Computed values

r²SCAN+rVV10 with HSE06 band edges run on Fm-3m KF(100) on I4/mmm CaO2(001) finished: band offset VBM(film) − VBM(substrate) = -1.66 eV, band offset CBM(film) − CBM(substrate) = 1.63 eV
r2SCAN meta-GGA run on Ti2Ta2AlC3 (P63/mmc) finished: density ρ = 8.84 g/cc, atomization energy per atom = 7.29 eV atom⁻¹, density of states at the Fermi level = 0.274 per eV per atom
r²SCAN+rVV10 with HSE06 band edges run on Ti₅Se₄(110) [I4/m]/NaCl(100) [Fm3̄m] (remark: this method failed a lab check: a barrier's change between two metals on one substrate) finished: barrier height ΦBn = 1.89 eV, barrier height ΦBp = 4.80 eV
r2SCAN meta-GGA run on La3Ti4O12 (R-3c) finished: in-plane strain for the best simple symmetry-conserving match to (111)-oriented SrTiO₃ = 0.1 %
r²SCAN+rVV10 with HSE06 band edges run on Ca₂N/1L ZrNCl contact (remark: the sheet didn't stay whole; this method failed a lab check: a barrier's change between two contacts, against spectra) finished: barrier height ΦBn = -0.477 eV, barrier height ΦBp = 3.36 eV
r²SCAN+rVV10 run on monolayer SnS on RuO2(110) (remark: the sheet didn't stay whole) finished: unrelaxed interfacial cleavage energy = 1.73 J/m², interlayer distance = 1.60 Å, WF of the contact = 5.48 eV, shift of the vacuum level caused by the 2D overlayer = -1.20 eV
r²SCAN+rVV10 run on film of MgO(100) [Fm3̄m] on InGaO₃(112̄0) [P6₃/mmc] finished: W_sep = 1.07 J/m², smallest cross-interface atomic separation = 2.19 Å, interface dipole barrier = -0.699 eV
r²SCAN+rVV10 with HSE06 band edges run on Nb₂AlC(0001) [P6₃/mmc]/GaN(0001)A [P6₃mc], coincidence cell 2 (remark: this method failed a lab check: a barrier's change between two metals on one substrate) finished: barrier height ΦBn = 1.17 eV, barrier height ΦBp = 2.03 eV
r2SCAN meta-GGA run on Fe₅Co₄Al (P4mm, #99) finished: V/N = 12 Å³/atom
r²SCAN+rVV10 run on P-6m2 TaN(11-20) on Fm-3m Cu(111) finished: W_sep = 3.14 J/m², smallest cross-interface atomic separation = 2.03 Å, work function difference (film minus the substrate) = -0.401 eV
r²SCAN+rVV10 run on film of Pb₂ZrTiO₆(110) [I4mm] [perovskite (100)] on SiGe(110) [F4̄3m] finished: W_sep = 1.21 J/m², smallest cross-interface atomic separation = 1.64 Å, interface dipole barrier = -1.94 eV
r2SCAN meta-GGA run on CoTa/amorphous Al₂O₃ (remark: a learned potential made the glass; this method failed a lab check: effective work function on HfO₂) finished: effective work function of the metal on the dielectric = 3.85 eV